First-principles data

- a-Al$_2$O$_3$ with a surface OH coverage of 7.2 per nm², reaction [C7H5O2]* + MoCl5 → Cl* + [C7H5O2]MoCl4* at a full inhibitor layer of benzoic acid (bound by PhCOOH + OH* → C7H5O2* + H2O; 4.5 per nm²), 1.11 nm² supercell, gas pressure 10 Pa: transition-state theory on HSE06-D3(BJ)//r²SCAN+rVV10 (remark: not checked against measurements; from a constrained structure, not a true saddle; its electronic state is in doubt; one patch of a glass that a learned potential made; the final products' energy is unknown; the slab has a lower form; with estimated vibrations) log10 of the net rate per site in s⁻¹, ignoring competing reactions (250 °C) -36.8, log10 of the net rate per site in s⁻¹, ignoring competing reactions (400 °C) -29.1, log10 of the net rate per site in s⁻¹, ignoring competing reactions (550 °C) -24.2
- dimerized Si(100)-(2×1) slab bearing one OH per dimer along one side of the row and one H per dimer along the other, reaction O-H* + Ru(tmm)(CO)3 → O-Ru(CO)3(tmm·H)* (Ru(tmm)(CO)3 = tricarbonyl(trimethylenemethane)ruthenium) at a full inhibitor layer of (dimethylamino)trimethylsilane (bound by SiMe3(NMe2) + H* → SiC3H9* + C2H7N; 3.4 per nm²), less one molecule per cell,, 1.18 nm² supercell, gas pressure 10 Pa: transition-state theory on r²SCAN+rVV10 (remark: not checked against measurements; the product can fall back, so it assumes a further step that takes 1 s; with estimated vibrations) log10 of the net rate per site in s⁻¹, ignoring competing reactions (150 °C) -16.5, log10 of the net rate per site in s⁻¹, ignoring competing reactions (250 °C) -16.0, log10 of the net rate per site in s⁻¹, ignoring competing reactions (350 °C) -15.7
- amino-functionalized HfO$_2$(001) (monoclinic phase, μ-NH$_2$ coverage 3.8/nm², μ-OH coverage 3.8/nm²), reaction O-H* + MoO2Cl2 → O-MoO2Cl* + HCl at a full inhibitor layer of aniline (bound by aniline + NH2* → C6H6N* + NH3; 3.8 per nm²), 1.06 nm² supercell, gas pressure 10 Pa: transition-state theory on optB88-vdW//r²SCAN+rVV10 (remark: not checked against measurements; from a constrained structure, not a true saddle; other bonds change too; the slab has a lower form; with estimated vibrations) log10 of the net rate per site in s⁻¹, ignoring competing reactions (250 °C) -12.6, log10 of the net rate per site in s⁻¹, ignoring competing reactions (400 °C) -10.0, log10 of the net rate per site in s⁻¹, ignoring competing reactions (550 °C) -8.3
- a-Si$_3$N$_4$ with 4.3 F/nm² and 4.3 NH/nm², reaction N-H* + Hf(OtBu)4 → N-Hf(OtBu)3* + tBuOH (Hf(OtBu)4 = tetrakis(tert-butoxo)hafnium), 1.16 nm² supercell, gas pressure 10 Pa: transition-state theory on ωB97M-V//r²SCAN+rVV10 (remark: r2SCAN+rVV10 missed its lab check on sticking probabilities; crowded by its periodic images; its edge-sharing tetrahedra may be unusually reactive; one patch of a glass that a learned potential made; the slab has a lower form) log10 of the net rate per site in s⁻¹, ignoring competing reactions (150 °C) 2.8, log10 of the net rate per site in s⁻¹, ignoring competing reactions (250 °C) 1.3, log10 of the net rate per site in s⁻¹, ignoring competing reactions (350 °C) 0.2, log10 of the net rate per site in s⁻¹, ignoring competing reactions (450 °C) -0.6
- clean (100) surface of TiN, reaction [C2H6N]* + Ru(EtCp)(NC4H4) → EtCp* + [C2H6N]Ru(NC4H4) (Ru(EtCp)(NC4H4) = (ethylcyclopentadienyl)(pyrrolyl)ruthenium) at a full inhibitor layer of bis(dimethylamino)dimethylsilane (bound by SiMe2(NMe2)2 → SiC4H12N* + C2H6N*; 1.1 per nm²), 1.78 nm² supercell, gas pressure 10 Pa: transition-state theory on rev-vdW-DF2//r²SCAN+rVV10 (remark: not checked against measurements; from a constrained structure, not a true saddle; its electronic state is in doubt; the final products' energy is unknown; with estimated vibrations) log10 of the net rate per site in s⁻¹, ignoring competing reactions (150 °C) -40.5, log10 of the net rate per site in s⁻¹, ignoring competing reactions (250 °C) -33.0, log10 of the net rate per site in s⁻¹, ignoring competing reactions (350 °C) -27.8
- a-SiO$_2$ with a surface OH coverage of 4.1 per nm², reaction O-H* + Ir(MeCp)(chd) → O-Ir(MeCp)(chd·H)* (Ir(MeCp)(chd) = (1,3-cyclohexadiene)(methylcyclopentadienyl)iridium) at a full inhibitor layer of (dimethylamino)trimethylsilane (bound by SiMe3(NMe2) + H* → SiC3H9* + C2H7N; 2.8 per nm²), 1.45 nm² supercell, gas pressure 10 Pa: transition-state theory on optB88-vdW//r²SCAN+rVV10 (remark: not checked against measurements; from a constrained structure, not a true saddle; one patch of a glass that a learned potential made; the final products' energy is unknown; the slab has a lower form; with estimated vibrations) log10 of the net rate per site in s⁻¹, ignoring competing reactions (150 °C) -57.6, log10 of the net rate per site in s⁻¹, ignoring competing reactions (250 °C) -46.9, log10 of the net rate per site in s⁻¹, ignoring competing reactions (350 °C) -39.7
- clean (110) facet of Cu, reaction Hf(NMe2)4 → Hf(NMe2)3* + NMe2* (Hf(NMe2)4 = tetrakis(dimethylamido)hafnium) at a full inhibitor layer of aniline (bound by aniline → C6H6N* + ½ H2; 3.7 per nm²), less one molecule per cell,, 1.08 nm² supercell, gas pressure 10 Pa: transition-state theory on rev-vdW-DF2//r²SCAN+rVV10 (remark: not checked against measurements; the product can fall back, so it assumes a further step that takes 1 s; with estimated vibrations) log10 of the net rate per site in s⁻¹, ignoring competing reactions (150 °C) -11.5, log10 of the net rate per site in s⁻¹, ignoring competing reactions (250 °C) -12.8, log10 of the net rate per site in s⁻¹, ignoring competing reactions (350 °C) -13.7
- Ru(0001), with a quarter layer of O in hcp hollows (2×2), reaction MoO2Cl2 → MoO2Cl* + Cl* at a full inhibitor layer of aniline (bound by aniline → C6H6N* + ½ H2; 4.0 per nm²), less one molecule per cell,, 1.76 nm² cell, gas at 10 Pa: transition-state theory on rev-vdW-DF2//r²SCAN+rVV10 (remark: not checked against measurements; an upper limit; with estimated vibrations) log10 of the net rate per site in s⁻¹, ignoring competing reactions (250 °C) 4.2, log10 of the net rate per site in s⁻¹, ignoring competing reactions (400 °C) 3.6, log10 of the net rate per site in s⁻¹, ignoring competing reactions (550 °C) 0.6
- clean (110) facet of W, reaction [C4H9S]* + Si2Cl6 → Cl* + [C4H9S]Si(SiCl3)Cl2 at a full inhibitor layer of butanethiol (bound by BuSH → C4H9S* + ½ H2; 6.1 per nm²), 1.48 nm² supercell, gas pressure 10 Pa: transition-state theory on r²SCAN+rVV10 (remark: not checked against measurements; an inhibitor lifts off the surface, over an unknown barrier; from a constrained structure, not a true saddle; the final products' energy is unknown; with estimated vibrations) log10 of the net rate per site in s⁻¹, ignoring competing reactions (250 °C) -32.3, log10 of the net rate per site in s⁻¹, ignoring competing reactions (400 °C) -25.2, log10 of the net rate per site in s⁻¹, ignoring competing reactions (550 °C) -20.7
- clean (110) facet of Mo, reaction [C4H12O3Si]* + Mo(CO)6 → [C4H12O3Si]Mo(CO)5* + CO at a full inhibitor layer of butyltrihydroxysilane (bound by Si(nBu)(OH)3 → SiC4H11O3* + ½ H2; 5.2 per nm²), less one molecule per cell,, 1.54 nm² supercell, gas pressure 10 Pa: transition-state theory on rev-vdW-DF2//r²SCAN+rVV10 (remark: not checked against measurements; from a constrained structure, not a true saddle; the final products' energy is unknown; the reference layer relaxed to a lower form; with estimated vibrations) log10 of the net rate per site in s⁻¹, ignoring competing reactions (150 °C) -57.1, log10 of the net rate per site in s⁻¹, ignoring competing reactions (250 °C) -46.8, log10 of the net rate per site in s⁻¹, ignoring competing reactions (350 °C) -39.9
- amorphous RuO$_2$ film on Ru(0001) bearing 3.8 OH/nm² (model of the native oxide on Ru), reaction AlMe2(OiPr) → C5H12AlO* + H* (by C-H scission; AlMe2(OiPr) = isopropoxodimethylaluminium), 1.57 nm² supercell, gas pressure 10 Pa: transition-state theory on optB88-vdW//r²SCAN+rVV10 (remark: r2SCAN+rVV10 missed its lab check on sticking probabilities; a by-product's leaving isn't counted; a lower, reacted state exists; a structure isn't fully relaxed; its electronic state is in doubt; one patch of a glass that a learned potential made; other bonds change too; the adsorbed molecule has a nearly broken bond; the product can fall back, so it assumes a further step that takes 1 s; the reference surface relaxed to a lower form; with estimated vibrations) log10 of the net rate per site in s⁻¹, ignoring competing reactions (150 °C) -11.1, log10 of the net rate per site in s⁻¹, ignoring competing reactions (250 °C) -6.5, log10 of the net rate per site in s⁻¹, ignoring competing reactions (350 °C) -4.2, log10 of the net rate per site in s⁻¹, ignoring competing reactions (450 °C) -3.5
- amorphous WO3 with 4.1 OH per nm² (a model of tungsten's native oxide), carrying the product of MoO2(acac)2 → MoO2(acac)* + acac*, reaction MoO2(acac)* + H2 → MoHO2* + Hacac, 1.46 nm² supercell, gas pressure 10 Pa: transition-state theory on r²SCAN+rVV10 (remark: not checked against measurements; a structure isn't fully relaxed; one patch of a glass that a learned potential made; the precursor's own reaction is doubtful) log10 of the net rate per site in s⁻¹, ignoring competing reactions (150 °C) -11.2, log10 of the net rate per site in s⁻¹, ignoring competing reactions (250 °C) -8.2, log10 of the net rate per site in s⁻¹, ignoring competing reactions (350 °C) -6.4, log10 of the net rate per site in s⁻¹, ignoring competing reactions (450 °C) -5.2